{"compound": "nitrogen at the Σ13 (431) symmetric tilt boundary about the [-111] axis in fcc copper", "system": "interstitial dopant, areal concentration 3.07×10¹⁸ m⁻²", "method": "r2SCAN meta-GGA", "remark": "the solute changed the boundary's structure", "minimum N-Cu distance [Å]": 2.00, "net Bader charge of the N solute atom [e]": -1.23, "expansion normal to the boundary relative to the clean boundary [Å]": 0.07}